Simulation summary

DD-r²SCAN run on monoclinic hafnium(IV) oxide in P2₁/c, No. 14, Br substitutional on O (Br_O), on the O site with 3 Hf neighbours at a mean 2.08 Å, net spin 0 μB at charge +3 and 1 μB at charge +2 (remark: it has rearranged away from the named sites; a lower electronic state was found; one charge is never the lowest (negative U); such values missed their lab check) finished: vertical emission energy for radiative electron capture at charge state +3 = 2.05 eV